Calculated properties

InGaZnO4 quenched into the amorphous state at 270 K ps⁻¹, O atom (bonded to 1 In, 2 Ga and 1 Zn at 1.91 to 2.23 Å), quenched sample no. 7, free of defects by r²SCAN with semicore states (remark: such values missed their lab check; a learned potential made the glass) -> ¹⁷O C_Q -2.04 MHz